Q: What does ωB97M-V/SMD//B3LYP-D4 give for the aqueous cleavage of the Si-O bond of Si(CH3)2(OH)-OSiH3 (a cluster model of a low-k organosilicate) by water (helped by H3PO4) (3 further explicit waters, etchant at 1 mol/L, associative path) (remark: this method missed its lab check)?
A: The free energy of activation ΔG_act (25 °C, max. rise from reactants or any prior minimum) is 99.7 kJ mol⁻¹, the lg(k/s⁻¹) per bond from Eyring theory at 25 °C and c(etchant) = 1 mol/L is -4.7 and the decimal logarithm of the second-order Eyring rate coefficient per bond in dm³ mol⁻¹ s⁻¹ at 25 °C and infinite dilution is -4.7.